| Crystal | Symmetry | System | Theory | Result |
|---|---|---|---|---|
| YGa2Al3N6 | Cm, monoclinic | - | r2SCAN | conduction-band effective mass 0.26 m_e |
| ZrCo2 | Fd-3m | +0.5% biaxial strain in the (001) plane | r2SCAN | DOS within ~0.2 eV of EF 1.221 states/eV per atom; E(ε) − E(0) 0.654 meV atom⁻¹; ⟨σ∥⟩ (tension positive) 1.499 GPa |